First-principles data

[r2SCAN] interstitial Cu at the Σ5 (210)[001] symmetric tilt grain boundary in rock-salt TiN, one impurity atom per 0.80 nm² (remark: not checked against measurements): segregation energy from an interstitial site in bulk TiN (negative if bound) (most stable site) = -6.92 eV